Calculated properties

amorphous WO3 surface bearing 4.1 OH groups per square nanometer, a model of the native oxide on W metal, reaction O-[C3H9Si]* + MoCl5 → O-MoCl4* + [C3H9Si]Cl at a full inhibitor layer of (dimethylamino)trimethylsilane (bound by SiMe3(NMe2) + H* → SiC3H9* + C2H7N; 2.7 per nm²), 1.46 nm² cell
functional: HSE06-D3(BJ)//r²SCAN+rVV10
remark: not checked against measurements; a surface atom is drawn up, over an unknown barrier; an unconfirmed saddle; one patch of a glass that a learned potential made
E_TS relative to the separated reactants: 1.53 eV
activation barrier from the adsorbed state: 2.17 eV

H-covered Si(001)-2×1, with its top three layers of Ge, reaction H* + H* → H2(g) (recombinative desorption; both atoms leave one Ge atom) with both atoms from the first of two neighbouring top atoms that aren't dimerised (GeH-H and GeH-H), 2.36 nm² cell
functional: ωB97M-V//r²SCAN+rVV10
remark: not checked against measurements
ΔE_rxn (separated products): 1.04 eV
reaction energy with products still adsorbed: 1.21 eV

F in place of one Ru atom 4.2 Å below the Al/Ru-terminated RuAl(110) surface, F relaxes off the site
functional: r²SCAN+rVV10 on rescaled rev-vdW-DF2 geometries
remark: the same calculation in rev-vdW-DF2 missed its lab check on pure metals; the slab may have a lower magnetic state
substitutional formation energy E_f (μ_F from gaseous HF minus 1/2 H2, μ_Ru from bulk solid Ru): 2.57 eV

single O-for-Co substitution 3.0 Å under the mixed Co–Si termination of CoSi(100), O relaxes off the site
functional: r²SCAN+rVV10 on rescaled rev-vdW-DF2 geometries
remark: the same calculation in rev-vdW-DF2 missed its lab check on pure metals; the slab may have a lower magnetic state; the clean slab may be magnetic; run without spin, though it may be magnetic
substitution energy with O referenced to gas-phase H2O minus H2 and Co to ferromagnetic bulk Co: 2.55 eV

electron-impact fragmentation of PtF3 gas into the cation PtF2⁺ and the atomic anion F⁻
functional: r²SCAN-D4//ωB97X-D3(BJ)
remark: not checked against measurements
thermochemical onset at 0 K: 10.53 eV

rock salt Al0.67Sc0.33N with O on 6.25% of the anion sites and compensating vacancies on 2.08% of the cation sites, stress-free, one quasi-random Al31Sc16N45O3 cell
functional: r²SCAN+rVV10
effective number of nearest neighbors of O: 4.5
mean O bond length: 2.054 Å

alpha-quartz SiO2 in P3221, Mg on Si's site next to interstitial H, net spin 0 μB at charge +1 and 1 μB at charge 0, in a metastable form at charge +1
functional: HSE06
remark: it has rearranged away from the named sites; a lower electronic state was found; one vibration describes it poorly; such values missed their lab check
electron–phonon coupling strength (Huang–Rhys factor) in charge state +1, from the geometry of charge state 0: 50
effective phonon energy at charge +1, +1/0 configuration coordinate: 43 meV
electron–phonon coupling strength (Huang–Rhys factor) in charge state 0, from the geometry of charge state +1: 170
effective phonon energy at charge 0, +1/0 configuration coordinate: 28 meV
FWHM at 0 K of the luminescence from electron capture by a centre of charge +1: 0.87 eV

titanium disilicide in Fddd, hafnium on the silicon site (HfSi), rich limits set by the pure elements or spontaneous vacancies, ignoring other compounds
functional: optB86b-vdW on r²SCAN geometries
remark: not checked against measurements
E_sol(Hf), Ti-rich, μ_Hf = E_bulk(Hf): 0.46 eV
E_sol(Hf), Si-rich, μ_Hf = E_bulk(Hf): 1.29 eV

(0001) face of β-Si3N4 bearing 6.0 NH2 and 6.0 NH per 100 Å², reaction N-SiH2Cl* + NH2 → N-SiHCl* + NH3 (hydrogen abstraction by a radical; following N-H* + SiH2Cl2 → N-SiH2Cl* + HCl; the grafted Si is bonded to one NH of the surface), 1.50 nm² cell
functional: rev-vdW-DF2//r²SCAN+rVV10
remark: not checked against measurements
activation energy from the adsorbed state: -0.03 eV
TS energy relative to isolated reactants: -0.27 eV
reverse barrier from the adsorbed products: 0.91 eV
overall energy barrier including desorption (largest rise from any state to a subsequent one): 0.22 eV

gallium phosphide in F-43m, Si substituting for Ga at the (111) coherent twin boundary, a rotation twin, charge +1, relative to its site in the bulk on the polar fault's lower-energy side
functional: HSE06 on r²SCAN geometries (VASP)
remark: not checked against measurements; uncertain by about 0.005 eV from the potential step across the fault
site energy at 1.2 Å from the fault center toward the anion face (hexagonal stacking): 0.017 eV
E_site at d = 2.0 Å from the fault center (cation-face side, cubic layer): -0.012 eV

tantalum trialuminide in I4/mmm, cleavage fracture on (100) planes, D022 structure, cut between atomic planes 1.92 Å apart, with Ta and Al outermost on both sides
functional: r2SCAN
decohesion stress at 1.05 Å opening without atomic relaxation: 26.5 GPa
decohesion stress at 1.4 Å opening without atomic relaxation: 16.7 GPa
decohesion stress at 1.9 Å opening without atomic relaxation: 6.40 GPa
decohesion stress at 2.6 Å opening without atomic relaxation: 2.17 GPa
decohesion stress at 3.6 Å opening without atomic relaxation: 0.78 GPa

reaction of adsorbed N,N'-dimethylacetamidinate with adsorbed N2H4 to give adsorbed N,N'-dimethylacetamidine and adsorbed NH2NH on Ru(0001), HMe-amd: N,N'-dimethylacetamidine, Me-amd: N,N'-dimethylacetamidinate
functional: optB88-vdW//rev-vdW-DF2
remark: the same calculation in rev-vdW-DF2 missed its lab check
activation barrier with respect to the separately adsorbed reactants: 0.57 eV